Crystal; Symmetry; Method; Remark; Formation enthalpy [eV atom⁻¹]
Co-Ni compound Co3Ni2; C2/m; PET-OMat-S (machine-learned potential); -; 0.00
CdZn3Se2STe; Pmm2; PBEsol+D3(BJ); doubtful: it includes the strain energy of another functional's geometry; -0.54
MgCd3O4 (magnesium cadmium oxide); Pm-3m; r2SCAN; -; -1.60
Ca4SiGe7; R3m; r2SCAN; -; -0.54
Ag-Cu-In compound AgCuIn4; I422; MACE-MPA-0 (machine-learned potential); -; 0.00
Na2Mn3O7 (sodium manganese oxide); P-1; r2SCAN; doubtful: it includes the strain energy of another functional's geometry; -2.09
Pd3Pt2NiSiGe2; Pm; r2SCAN; -; -0.53
GaAlN2 (gallium aluminum nitride); Cm; PBE+D3; doubtful: it includes the strain energy of another functional's geometry; -1.14